| crystal | space group | functional | proportion of states on the magnetic ions at the poorer edge of the DMFT band gap, defined as 0 if the gap is absent or set by a broad band [%] |
|---|---|---|---|
| cubic HfWTc2 | #225 | r2SCAN+DMFT at 600 K with a fixed double counting | 0.00 |
| orthorhombic Ti3IrN | #74 | PBEsol+DMFT at 600 K with a fixed double counting | 0.00 |
| hexagonal ZrFe6Sn6 | #191 | r2SCAN+DMFT at 600 K with a fixed double counting | 0.00 |
| Fe2VSi | Fm-3m | PBEsol+DMFT at 600 K with a fixed double counting | 0.00 |